1. Al₅P₂AsSb₂ in R3m, rhombohedral: DFT (PBEsol) mean atomic volume 24 Å^3/atom